Calculated properties

PBE+D3 run on InGa2N3 (Cm, No. 8) finished: me* = 0.09 m_0
MACE-MPA-0 (machine-learned potential) run on ordered CaZr0.5Ti0.5O3 (P4/mmm, No. 123) (remark: without LO-TO splitting) finished: ω_max(Γ) = 811 cm^-1
r2SCAN+rVV10 run on BiSbSe3 (R3m) finished: hole effective mass mh* harmonically averaged over directions = 0.235 m_0
r2SCAN meta-GGA run on NaAgNb2O6 (R3, No. 146) finished: calculated electronic band gap = 2.4 eV
SevenNet-0 (machine-learned potential) run on Sr2TiSnO6 (I4/m, No. 87), +1% [110] uniaxial strain finished: strain-induced change in total energy = 0.844 meV/atom, σ (uniaxial, tension positive) = 2.066 GPa
DFT (PBE) run on ordered Ge0.25Si0.75O2 (Pmmm, No. 47) finished: frequency of the lowest Γ-point optical mode (negative values denote imaginary frequencies) = 190.2 cm^-1
PET-OMat-S (machine-learned potential) run on CaZrPd4Bi2 (R-3m), at 2 GPa finished: V/N = 20 Å³/atom
PBE+D3(BJ) run on ordered W0.5Mo0.5SSe (P-6m2, No. 187), +3% biaxial strain parallel to (0001), zero out-of-plane strain (remark: without LO-TO splitting) finished: ω_max(Γ) = 438 cm^-1
DFT (PBEsol) run on InGaZnO4 (R3m) finished: V/N = 12 Å³/atom
DFT-LDA run on Zr2TiSSe5 (Cm), at 2 GPa finished: V/N = 21 Å³/atom
MACE-MPA-0 (machine-learned potential) run on PtPd3Si4 (Amm2, No. 38) (remark: without LO-TO splitting) finished: ω_max(Γ) = 342 cm^-1
PET-OMat-S (machine-learned potential) run on MoTiSe3Te, nanosheet finished: formation energy from the elements = -0.7 eV per atom
r2SCAN meta-GGA run on Cu2FeSnS4 (I-42m) finished: maximum site-projected spin moment = 3.245 Bohr magnetons
r2SCAN meta-GGA run on ordered In0.5Ga0.5P0.5As0.5 (Pm, No. 6), (100)-plane biaxial strain: +3% finished: strain-induced change in total energy = 19.53 meV/atom, half-trace of the in-plane stress tensor (compression negative) = 4.137 GPa
DFT (PBE) run on AuZnAl (F-43m, No. 216), using the PtZnAl cell parameters finished: DOS within ~0.2 eV of EF = 0.325 states/eV per atom, mean magnitude of the group velocity on the Fermi surface = 12.29 10⁵ m/s
DFT (PBEsol) run on titanium monosilicide (Cmmm, No. 65), (010)-plane biaxial strain: +1.5% (remark: without LO-TO splitting) finished: ω_max(Γ) = 352 cm^-1
PET-MAD-S 1.6 (machine-learned potential) run on Zr2NbN3 (Immm, No. 71) finished: V/N = 12 Å³/atom
PET-OMat-S (machine-learned potential) run on 2H-gallium(III) antimonide finished: V/N = 30 Å³/atom
r2SCAN0 run on ordered Mg0.5Hg0.5Se (R3m, No. 160) finished: calculated direct band gap = 2.092 eV
PBE+D3(BJ) run on ordered W0.5Mo0.5S2 (P-6m2, No. 187), P = 1 GPa finished: volumetric strain = -1.784 %
DFT (PBEsol) run on ordered SnS0.5Te0.5, nanosheet finished: IP = 4.2 eV
DFT (PBEsol) run on TaBi2VO10 (Amm2, No. 38) finished: formation energy from the elements = -1.5 eV per atom
DFT (PBE) run on Hf2Ti2CN3 (R-3m, No. 166), +1.5% [0001] uniaxial strain finished: DOS within ~0.2 eV of EF = 0.335 states/eV per atom, strain-induced change in total energy = 3.041 meV/atom, σ (uniaxial, tension positive) = 5.945 GPa
SCAN run on BaCa2Sn3O9 (P4/mmm, No. 123) (remark: doubtful: it includes the strain energy of another functional's geometry) finished: formation energy from the elements = -2.4 eV per atom